Mo(110), with half a layer of O in threefold hollows (2×1), band of the symmetric Si-C stretch of CH3 bonded to Si (one mode per cell) at the reacting site after the step SiMe3(NMe2) → SiMe3* + NMe2*, 1.1 nm² cell
functional: DFT (PBEsol)
remark: not checked against measurements; the product may have lower forms
infrared intensity per cell for polarization perpendicular to the surface: 0.5 km/mol

bare α-Al2O3(0001), band of the antisymmetric Mo-F stretch of F bonded to Mo (one mode per cell) at the reacting site after the step MoF6 → MoF5* + F*, 1.4 nm² cell
functional: r²SCAN+rVV10
remark: not checked against measurements; the product may have lower forms; less sure, as it couples to atoms that were held
infrared intensity per cell for polarization perpendicular to the surface: 0.0 km/mol

amorphous SiO2 with a surface OH density of 4.1 nm⁻², band of the C-C stretch of CH3 bonded to C (mixed with the C-C stretch of CH2 bonded to C and Si; one mode per cell) at the reacting site after the step O-H* + Si(nPr)Cl3 → O-Si(nPr)Cl2* + HCl, 1.5 nm² per periodic cell
functional: DFT (PBEsol)
remark: not checked against measurements; one small patch, and a learned potential made the glass; the product may have lower forms; rough, from few k-points
per-cell infrared absorption intensity summed over x and y in the surface plane: 8.8 km/mol

Si(100)-(2×1), with one H on each dimer atom, band of the C-C stretch of CH3 bonded to C (mixed with the rock of CH3 bonded to C; the 3rd highest in wavenumber of 3 such; 4 modes per cell) at the reacting site after the step Si-H* + Hf(NEt2)4 → Si-Hf(NEt2)3* + HNEt2, 1.2 nm² cell
functional: rev-vdW-DF2
remark: not checked against measurements; the product may have lower forms
infrared intensity per cell for polarization perpendicular to the surface: 1.9 km/mol

amorphous InGaZnO4 with a surface OH density of 6.9 nm⁻², band of the rock of CH3 bonded to C (the highest in wavenumber of 3 such; one mode per cell) at the reacting site after the step O-AlMe(OiPr)* + H2O → O-Al(OH)(OiPr)* + CH4 (earlier: AlMe2(OiPr) monomer binds at O-H and loses Me as CH4), 1.2 nm² per periodic cell
functional: rev-vdW-DF2
remark: not checked against measurements; one small patch, and a learned potential made the glass; the product may have lower forms
infrared intensity per cell for polarization perpendicular to the surface: 0.1 km/mol

hydroxylated (-111) surface of monoclinic HfO2 with 2.3 terminal OH/nm² and 2.3 bridging OH/nm², band of the antisymmetric Hf-O stretch of O bonded to three Hf (mixed with the antisymmetric Hf-O stretch of O bonded to two Hf; skeletal bend at Hf bonded to seven O; one mode per cell) at the reacting site after the step O-H* + O-Hf(OH)3* → (O)2Hf(OH)2* + H2O (earlier: HfCl4 binds at O-H and loses Cl as HCl, then H2O replaces the grafted group's Cl with OH, releasing HCl (three times)), 1.3 nm² per periodic cell
functional: r²SCAN+rVV10
remark: not checked against measurements; the product may have lower forms
infrared intensity per cell for polarization perpendicular to the surface: 170 km/mol

clean Si0.25Ge0.75(001)-2×1, band of the wag of SiH2 bonded to C and Si (mixed with the rock of CH3 bonded to Si; Si-C stretch of CH3 bonded to Si; one mode per cell) at the reacting site after the step SiH3CH3(g) → SiH2CH3* + H* (at the two atoms of one dimer (bare Si and bare Si)), 2.5 nm² cell
functional: DFT (PBEsol)
remark: not checked against measurements; the product may have lower forms; rough, from few k-points
per-cell infrared absorption intensity summed over x and y in the surface plane: 25 km/mol

La2O3(0001) (hexagonal, hydroxylated, 10.0 OH/nm²), band of the O-H stretch of weakly hydrogen-bonded OH bonded to three La (the higher in wavenumber of 2 such; one mode per cell) at the reacting site before the step O-HfCl3* + H2O → O-HfCl2(OH)* + HCl (earlier: HfCl4 binds at O-H and loses Cl as HCl), 1.2 nm² per periodic cell
functional: r²SCAN+rVV10
remark: not checked against measurements; one of several forms of this termination
infrared intensity per cell for polarization perpendicular to the surface: 15 km/mol

Ir(111) with no preadsorbed species, band of the skeletal bend at N bonded to two C, Ir and Ti (mixed with the symmetric Ti-N stretch of N bonded to two C, Ir and Ti; rock of CH3 bonded to N; the higher in wavenumber of 2 such; one mode per cell) at the reacting site after the step Ti(NMe2)4 → Ti(NMe2)3* + NMe2*, 1.0 nm² per periodic cell
functional: r²SCAN+rVV10
remark: not checked against measurements; the product may have lower forms
infrared intensity per cell for polarization perpendicular to the surface: 5.0 km/mol

Ge(100)-(2×1):H with one H bonded to each Ge of every dimer, band of the twist of CH2 bonded to C and N (one mode per cell) at the reacting site after the step Ge-H* + Hf(NEtMe)4 → Ge-NEtMe* + HfH(NEtMe)3, 1.3 nm² per periodic cell
functional: r²SCAN+rVV10
remark: not checked against measurements; the product may have lower forms
infrared intensity per cell for polarization perpendicular to the surface: 0.1 km/mol

clean TiN(100), band of the Ti-O stretch of O bonded to Mo and Ti (mixed with the Mo-O stretch of O bonded to Mo and Ti; the higher in wavenumber of 2 such; one mode per cell) at the reacting site after the step MoO2Cl2 → MoO2Cl* + Cl*, 1.2 nm² per periodic cell
functional: rev-vdW-DF2
remark: not checked against measurements; the product may have lower forms
infrared intensity per cell for polarization perpendicular to the surface: 6.7 km/mol

(0001)-oriented β-Si3N4 with 6.0 NH2 and 6.0 NH surface species per nm², band of the rock of NH2 bonded to Si (mixed with the bend of NH bonded to two Si; the lower in wavenumber of 2 such; one mode per cell) at the reacting site before the step N-MoF5* + NH3 → N-MoF4(NH2)* + HF (earlier: MoF6 binds at N-H and loses F as HF; one surface proton had also moved), 1.5 nm² per periodic cell
functional: rev-vdW-DF2
remark: not checked against measurements
infrared intensity per cell for polarization perpendicular to the surface: 0.3 km/mol

W(110) with no preadsorbed species, band of the W-C stretch of CH bonded to two C and W (mixed with the symmetric W-C stretch of CH bonded to two C and two W; C-C stretch of CH bonded to two C and W; the lower in wavenumber of 2 such; one mode per cell) at the reacting site after the step RuCp2 → Ru(C5H5)* + C5H5*, 1.1 nm² per periodic cell
functional: DFT (PBEsol)
remark: not checked against measurements; the product may have lower forms
infrared intensity per cell for polarization perpendicular to the surface: 0.0 km/mol

H/Si0.5Ge0.5(100)-(2×1) with two H per dimer (one on each atom), band of the antisymmetric C-H stretch of CH3 bonded to C (6 modes per cell) at the reacting site after the step Si-H* + Hf(NEtMe)4 → Si-Hf(NEtMe)3* + HNEtMe, 1.2 nm² per periodic cell
functional: rev-vdW-DF2
remark: not checked against measurements; one random arrangement of the alloy; the product may have lower forms
infrared intensity per cell for polarization perpendicular to the surface: 31 km/mol

Al(111) with no preadsorbed species, band of the skeletal bend at CH bonded to Al and two C (mixed with the skeletal bend at CH bonded to two C; one mode per cell) at the reacting site after the step RuCp2 → Ru(C5H5)* + C5H5*, 1.1 nm² per periodic cell
functional: rev-vdW-DF2
remark: not checked against measurements; the product may have lower forms
infrared intensity per cell for polarization perpendicular to the surface: 1.4 km/mol

In2O3(111) (bixbyite, hydroxylated, 3.4 bridging OH/nm²), band of the symmetric Mo-O stretch of O bonded to In and Mo (one mode per cell) at the reacting site after the step O-H* + MoO2Cl2 → O-MoO2Cl* + HCl, 1.8 nm² per periodic cell
functional: DFT (PBEsol)
remark: not checked against measurements; noisy force constants; the product may have lower forms
infrared intensity per cell for polarization perpendicular to the surface: 82 km/mol

Rh(111) with no preadsorbed species, band of the in-plane vibration of H bonded to three Rh (the lower in wavenumber of 2 such; one mode per cell) at the reacting site before the step F* + H* → HF (earlier: HF dissociates at a bond to H), 1.0 nm² per periodic cell
functional: DFT (PBEsol)
remark: not checked against measurements
infrared intensity per cell for polarization perpendicular to the surface: 0.0 km/mol

AlN(0001) with 0.75 ML NH2 and 0.25 ML NH3 on the top-layer Al atoms, band of the Al-N stretch of NH3 bonded to Al (mixed with the motion of the slab's own bonds; wag of NH2 bonded to Al; 5 modes per cell), 1.0 nm² per periodic cell
functional: DFT (PBEsol)
remark: not checked against measurements; the slab has an unscreened polarization field
infrared intensity per cell for polarization perpendicular to the surface: 6.2 km/mol

4H-SiC(0001), with one OH on each top Si atom, band of the bend of OH bonded to Si (mixed with the Si-O stretch of OH bonded to Si; motion of the slab's own bonds; 7 modes per cell) at the reacting site after the step O-H* + HfCl4 → O-HfCl3* + HCl, 1.0 nm² cell
functional: r²SCAN+rVV10
remark: not checked against measurements; an idealized termination; the product may have lower forms
infrared intensity per cell for polarization perpendicular to the surface: 83 km/mol